r2SCAN run on InHf3N2 (space group No. 194) (remark: the crystal is unstable) finished: energy released on reaction with solid Cu = 0.15 eV per Cu atom
r2SCAN run on Lu2Ni5B4 (space group No. 12) (remark: the crystal is unstable) finished: energy released on reaction with solid Cu = 0.81 eV per Cu atom
r2SCAN run on ScTi9N9 (space group No. 2) finished: energy released on reaction with solid Cu = 0.00 eV per Cu atom, first-stage gravimetric Cu uptake capacity = 0.0 %
r2SCAN run on Y8CN3 (space group No. 166) (remark: the crystal is unstable) finished: energy released on reaction with solid Cu = 0.69 eV per Cu atom
r2SCAN run on MgTi4N5 (space group No. 71) finished: energy released on reaction with solid Cu = 0.00 eV per Cu atom, first-stage gravimetric Cu uptake capacity = 0.0 %
r2SCAN run on Y4HfN5 (space group No. 79) (remark: the crystal is unstable) finished: energy released on reaction with solid Cu = 0.09 eV per Cu atom
r2SCAN run on Zr2Ni2Si3 (space group Cmcm) (remark: the crystal is unstable) finished: energy released on reaction with solid Cu = 0.66 eV per Cu atom
r2SCAN run on Hf3NiSi3 (space group No. 12) finished: energy released on reaction with solid Cu = 0.20 eV per Cu atom, first-stage gravimetric Cu uptake capacity = 3.3 %